Computed values

diamond (carbon), hydrogen at an interstitial site adjacent to substitutional boron, net spin 1 μB at charge -1 and 0 μB at charge -2 by DD-r²SCAN + one-dimensional multiphonon theory with HSE06 coupling (remark: the pair isn't bound at some charges; such values missed their lab check badly, and real capture can be far faster) => direct nonradiative multiphonon electron capture cross section at room temperature, initial charge state -1 2.1e-19 cm²
V_N near the interfaces of Si₃N₄ on polar-terminated GaN, 6.0 Å into the GaN from interface 2, the N face, (000-1), of GaN against Si3N4, at a site bonded to 4 Ga by DFT (r2SCAN) (remark: one site in one model; shallow levels aren't counted) => equilibrium charge state with E_F = E_VBM of GaN 1 e, stable charge q at the GaN conduction-band edge Fermi level position 0.00 e
hexagonal gallium nitride, gallium vacancy adjacent to beryllium substituting for gallium, net spin 3 μB at charge -1 and 2 μB at charge -2, in a metastable form at charge -2 by HISS (remark: the spin is unsure; such values missed their lab check) => spectral width of the emission at T = 0 K (e⁻ capture, initial q = -1) 0.44 eV, emission FWHM at 0 K for hole capture in charge state -2 0.42 eV
nickel (Fm3̄m), type A step (close-packed edge, {100}-type riser) between (111) terraces, unreconstructed, one layer high, from the vicinal (335) surface with terraces 7.8 Å wide by RPBE on rescaled PBEsol geometries (remark: such dipoles came out smaller than the few measured ones) => step-edge dipole p_step per unit cell along the step (positive if the work function drops) 0.116 D
gaseous CoCl2(tmeda), name: dichloro(tetramethylethylenediamine)cobalt by binary-encounter-Bethe (BEB) theory on G0W0 levels//ωB97X-D3(BJ) (remark: not checked against measurements) => maximum total electron-impact ionization cross section 31.8 Å², electron impact energy at maximum σ_ion 79 eV
the reaction (CH3)2NNH2* → CH3N(CH2)NH2* + H* on Rh(111) precovered with 3.0 PF3 per nm², 1.01 nm² cell by harmonic transition-state theory on RPBE//rev-vdW-DF2 (remark: the barrier may be too high, as the path starts above the reactants' lowest state; the layer rearranges into a higher form than its reference, and a lower one may exist; any barrier to entering the layer is left out; may be too fast, as any rise to the separated fragments isn't counted) => log10 of the reactive sticking probability at 300 °C, assuming no blocking by the layer -13.0
baddeleyite-type hafnium oxide, niobium substituting for hafnium adjacent to aluminum substituting for hafnium, in its lowest form at each charge by hybrid DFT (HSE06) (remark: not checked against measurements) => hydrostatic strain-induced shift in formation energy for charge state q = 0 at ΔV/V = -1.5% -160 meV, hydrostatic strain-induced shift in formation energy for charge state q = 0 at ΔV/V = +1.5% 161 meV, strain-induced shift in formation energy under -2% in-plane biaxial strain on (001), charge state q = 0 -571 meV, strain-induced shift in formation energy under +2% in-plane biaxial strain on (001), charge state q = 0 422 meV, change in defect formation energy at -1% strain under uniaxial stress along [100], charge state 0 -60 meV, change in defect formation energy at +1% strain under uniaxial stress along [100], charge state 0 64 meV
amorphous In-Zn mixed oxide with a molar In-to-Zn ratio of 5:1, O atom (bonded to 3 In and 1 Zn; 3.11 Å from the defect) at an O vacancy holding one H (charge -1; as H on metal; the missing O was bonded to 3 In; nearest metals In at 1.7 Å, In at 1.9 Å, In at 2.3 Å, Zn at 3.0 Å and In at 3.8 Å) by LAK on r²SCAN geometries (remark: such values missed their lab check; a learned potential made the glass; it may ionize in a larger cell; metals trap two of the electrons, and in HSE06 such forms are almost never as stable as charge +1) => NQCC C_Q for ¹⁷O 0.86 MHz
the reaction Ru(cymene)(chd)* → Ru(cyclo[C(CH(CH2)(CH3))CHCHC(CH3)CHCH])(chd)* + H* on Ru(10-15) precovered with 11.8 H per nm², 1.69 nm² cell, chd: 1,3-cyclohexadiene, cymene: p-cymene by r²SCAN+rVV10//rev-vdW-DF2 (remark: the same calculation in rev-vdW-DF2 missed its lab check on clean surfaces' barriers; an adsorbate's ring lies on the surface, and has nearly left its metal; an adsorbed state may be short-lived; it may split as it lands; the barrier may be far too high, as the path may not begin at the reactant's lowest pose) => E_TS − E_IS, with the adsorbed reactant as initial state 1.21 eV
layered perovskite Sr₅Ti₄O₁₃ (Ruddlesden-Popper type) with Pb occupying 2 of the Sr sites in every 2 formula units, lowest arrangement found, stress-free, space group P-1, the ideal Ruddlesden-Popper cell's axes a ≤ b, single domain at 0 K and fixed strain by DFT-PBEsol (remark: the same calculation in r2SCAN+rVV10 missed its lab check; a very soft mode makes the permittivity uncertain along one axis; functionals disagree over twofold along one direction) => mean zero-frequency dielectric permittivity ε(0) 334, ε_a(0) 770, static κ along the b axis 123, total (ionic + electronic) dielectric constant in the c direction 110
Hf₀.₅Zr₀.₅O₂/SiO₂/Si(001), O atom (bonded to 2 Si at 1.64 to 1.67 Å with an angle of 141°; 3.4 Å from the defect's centre; 1.0 Å into the amorphous SiO2 from the Si/SiO2 interface at the channel's upper face) at a Si dangling bond (backed by three Si) (charge 0; spin moment 1 μB; 0.6 Å into the Si from the Si/SiO2 interface at the channel's upper face) in a stack by HSE06 ΔSCF (remark: atoms' shifts narrowly missed their lab check; one small model of the interface; the mean of any spin-split line) => ΔBE (O 1s, same atom, with defect minus without) -0.01 eV
gas-phase dissociative electron attachment e⁻ + YCp2H → YCp2 + H⁻ by B2GP-PLYP-D3(BJ)//ωB97X-D3(BJ) (remark: not checked against measurements) => minimum energy thermochemically required for the reaction at 0 K 2.62 eV
bare Ag(111), ordered monolayer of the thiol C7H8S (R-SH → RS* + ½ H2, R = benzyl), 3.97 molecules per nm², 2 per cell by rev-vdW-DF2 (remark: without the metal adatoms that real thiolates bind) => average number of bonds to the surface 2.5 per molecule, average distance from the adsorbate's S to the surface Ag atoms it is bonded to 2.63 Å
MgSiO₃ with an amorphous structure, reaction Mg-O + H2 → Mg-H + H-O of one molecule with one Mg-O bond, at one 2.01 Å bond picked for a low transition state, with the attacked Mg bonded to 4 O, and the leaving O to 1 Si and 3 Mg at angles of 88°, 91° and 122° to the bond by r²SCAN+rVV10 (remark: a learned potential made the glass; includes a lasting rearrangement of the glass) => zero-point contribution to the precursor-state energy (referenced to the gas-phase molecule and pristine glass) 0.19 eV
bare (010) β-Ga₂O₃, surface Ga atom (bonded to 5 O; 1.7 Å below the adsorbate-free surface's top heavy atom) beside reacted SiF4 (split into F3Si (on Ga and O) and F (on Ga)), coverage 0.73 per nm² by PBEsol ΔSCF on r²SCAN+rVV10 geometries (remark: its lab check passed, but had no case like this; the surface is metastable, as it has a lower form; other products may be lower) => Ga 2p3/2 core-level shift with respect to the substrate line 0.72 eV
single CuInP₂S₆-type layer of AgAlP₂S₆, in a form with no polar shift, on the polar form's lattice by r²SCAN+rVV10 (remark: not checked against measurements; it has no polar well) => relative energy (polar phase taken as zero) -0.01 meV per 10-atom cell
the reaction Si2Cl6* → 2 SiCl3* on Si-terminated CoSi2(111) precovered with 8.1 Cl per nm², 1.12 nm² cell by r²SCAN+rVV10//rev-vdW-DF2 (remark: the same calculation in rev-vdW-DF2 missed its lab check on clean surfaces' barriers; the barrier may be too high, as the path starts above the reactants' lowest state; the layer rearranges into a higher form than its reference, and a lower one may exist; only an estimate, as no saddle converged; further bonds break past the saddle) => saddle-point energy with respect to the gaseous reactant 5.78 eV
wurtzite AlN (P63mc), Ti on Al's site next to interstitial H, charge -2, spin 1, about Cs symmetry, nucleus: Al with 4 N at 1.80 to 1.91 Å, 3.15 Å from the atom with the most spin, mean of 2 alike by r²SCAN on HSE06 geometries => ²⁷Al C_Q -6.13 MHz, net spin within the atom's Voronoi cell 0.010 electrons
H-covered Ge(001)-2×1, reaction GeH3(g) + H* → GeH4(g) (abstraction by a radical) at a surface Ge atom, 2.56 nm² cell by HSE06-D3(BJ)//r²SCAN+rVV10 (remark: not checked against measurements) => precursor-state adsorption energy before reaction (negative = bound) -0.26 eV, ΔE_rxn from the separated reactants to the separated products -0.59 eV, energy of reaction from isolated reactants to adsorbed products, before any product desorbs -0.93 eV, desorption energy E_des (gaseous product) 0.35 eV
antipolar o-Hf₀.₅Zr₀.₅O₂ (Pbca) with 3.12% Sr cation substitution compensated by 1.56% vacancies on the O sublattice, clamped to the polar phase's (001) plane at -2% biaxial strain, in its own lowest orientation, one quasi-random Zr16Hf15SrO63 cell by DFT (LDA) (remark: not checked against measurements) => shortest axis of the pseudocubic unit cell 4.903 Å, intermediate pseudocubic lattice constant 5.103 Å, max(a_pc, b_pc, c_pc) 5.215 Å
tetragonal P42/nmc phase of HfO₂ with selenium on 1.56% of the anion sites, stress-free, Hf32O63Se cell by DFT (LDA) (remark: not checked against measurements; the tetragonal cell is distorted, and is tetragonal only on average; the cell is held, and may deform if free) => tr(ε_∞)/3 5.23
freestanding (001)-oriented antipolar Pbca ZrO₂ thin film with a thickness of 6 cation layers, indexed on a 10.1 × 5.3 × 5.1 Å cell, bare, doped with 2 N for O and 1 O vacancy per 53 Å² cell, dopants in the second cation layer by r²SCAN on r²SCAN+rVV10 geometries (remark: the same calculation in r2SCAN+rVV10 missed its lab check; includes a lasting rearrangement of the host; includes a move of the O vacancy to the surface; the doped film is only metastable with the dopants in the middle; includes a rearrangement of a face with the dopants in the middle) => E_seg relative to the film center (negative favors segregation) -0.363 eV per N
rupture of the Si–Cl bond of the post-halogen-etch silicon model cluster Si(SiH₃)₃–Cl by HF(aq), 4 further explicit waters, etchant at 1 mol/L, associative path by ωB97M-V/SMD//B3LYP-D4 (remark: this method missed its lab check) => gas-phase electronic term ΔE‡_gas of the Gibbs energy of activation at 25 °C 1.3 kJ mol⁻¹, continuum solvation component of the Gibbs free energy barrier at 25 °C -43.2 kJ mol⁻¹, ZPE contribution to ΔG‡ at 25 °C 15.8 kJ mol⁻¹, thermal enthalpy term ΔH‡_therm of the Gibbs energy of activation at 25 °C -2.9 kJ mol⁻¹, ΔG‡ − ΔH‡ at 25 °C (entropic term, −TΔS‡) 63.3 kJ mol⁻¹
sphalerite-type cadmium telluride, lead substituting for cadmium, net spin 1 μB at charge +1 and 0 μB at charge 0 by DFT (r2SCAN) (remark: this method missed its lab check) => (+1/0) defect level above the top of the valence band 0.26 eV, (+1/0) defect level below the bottom of the conduction band 0.92 eV
SiH₂Cl₂* dissociation into SiH₂Cl* and Cl* on Si-terminated Mo₃Si(110) with 5.9 preadsorbed I atoms per nm², 1.35 nm² cell by harmonic transition-state theory on optB88-vdW//rev-vdW-DF2 (remark: the same calculation in rev-vdW-DF2 missed its lab check on clean surfaces' barriers; the saddle has no imaginary mode on a rigid slab; the layer rearranges into a higher form than its reference, and a lower one may exist; DFT didn't follow the whole path) => lg(k_rev/s⁻¹) at 300 °C, site-normalised, unit coverages 8.2
LiF(100), ligand transfer F* + SiHCl(CH3)2 → H* + SiFCl(CH3)2, which hands H to a top Li atom (originally bonded to 5 F), 1.18 nm² cell by r²SCAN+rVV10 (remark: not checked against measurements; a surface atom is also pulled from its site) => energy of reaction from the isolated reactants to the adsorbed products, without desorption 2.34 eV
surface reaction CH₃OH* → CH₃O* + H* over Ir(211) in the presence of 1.6 adsorbed acac groups per nm², 1.82 nm² cell, acac: acetylacetonate by harmonic transition-state theory on r²SCAN+rVV10//rev-vdW-DF2 (remark: the same calculation in rev-vdW-DF2 missed its lab check on clean surfaces' barriers; the layer has a lower arrangement that the search missed; the barrier may be too high, as the path starts above the reactants' lowest state; the search may have missed a lower arrangement of the layer) => log10 of the forward rate constant in s⁻¹ at 200 °C 4.5, log10 of the forward rate constant in s⁻¹ at 300 °C 6.1, log10 of the forward rate constant in s⁻¹ at 400 °C 7.2, lg(k_rev/s⁻¹) at 300 °C, site-normalised, unit coverages 0.0
Zr(0001)/w-Al₀.₇₅Y₀.₂₅N(0001)/Zr(0001) junction in short circuit, 8 cation planes thick, ordered alloy with zigzag chains of the rarer cation, hcp Zr strained to fit the film, single domain, at the interface that the polarization points away from by r²SCAN+rVV10 (remark: not checked against measurements; an interface reacted) => out-of-plane separation Δz between the film's outermost cations and the electrode's terminating plane 2.28 Å, buckling Δz of the first electrode plane 0.10 Å, QTAIM charge per unit area on the closer half of the electrode 16.52 e/nm², average Bader charge of the film's outermost N atoms -2.10 e, maximum height of the film's N atoms above its outermost cation plane 3.56 Å
(001)-oriented polar orthorhombic Hf₀.₅Zr₀.₅O₂ (space group Pca2_1) between short-circuited (110)-oriented molybdenum electrodes, 8 cation planes thick, ordered alloy, bcc Mo strained to fit the film, abrupt single-domain model, polarization counted from cubic fluorite, with Ta in place of all the outermost cations and 1/2 O added for each outermost cation at its top interface, polarized away from the top interface by LDA on r²SCAN+rVV10 geometries (remark: not checked against measurements) => ΔΦ_Bn (top interface, vs. stoichiometric interface) 0.54 eV
the Mo vacancy on Si-terminated C11b MoSi2(001), ideal cut, lowest-energy termination by DFT-PBEsol (remark: the same calculation in r2SCAN missed its lab check on pure metals' adatoms; a lower path may exist; this ideal face wouldn't be stable in equilibrium; may not be converged with the cell's size) => Q (E_f + E_m) for the stoichiometric crystal at 300 °C 3.30 eV
amorphous Ga-Zn mixed oxide with a molar Ga-to-Zn ratio of 5:1, O atom (of a hydroxyl; neighbours Ga at 1.86 Å (which has 5 O), Ga at 1.94 Å (5 O); H at 0.997 Å; 1.0 Å from the defect) at interstitial H (charge +1; as a hydroxyl; nearest metals Ga at 2.3 Å, Ga at 2.3 Å, Ga at 2.5 Å, Ga at 3.3 Å and Ga at 3.3 Å) by HSE06 on r²SCAN geometries (remark: such values missed their lab check; a learned potential made the glass) => NQCC C_Q for ¹⁷O 6.82 MHz, asymmetry η_Q of the quadrupole coupling tensor 0.47
single Al adatom at a B-type step on Al(111) with 50% Cu in the edge row, at every other site by r²SCAN+rVV10 (remark: this method missed its lab check on barriers; the added element's arrangement is assumed) => energy barrier for adatom hops across the upper terrace 0.157 eV, hopping activation energy along the base of the step 0.460 eV, step-down diffusion barrier via the hopping mechanism, relative to the upper-edge site 0.256 eV, additional step-edge barrier for hopping down, taken as descent saddle energy minus terrace saddle energy 0.170 eV, activation energy for step descent via the exchange mechanism, starting at the upper edge 0.256 eV, ES barrier for descent by exchange, E_saddle(step) − E_saddle(terrace) 0.170 eV